[r2SCAN+rVV10] LaSF(001) covered by Ir(100) (remark: this method failed a lab check: work of separation): work of separation (WoS) = 2.36 J/m^2
[r2SCAN+rVV10 with HSE06 band edges] film of RuSb2(010) on CdCl2(0001): valence-band edge of RuSb2 above that of CdCl2 = 3.53 eV, conduction-band edge of RuSb2 above that of CdCl2 = -0.810 eV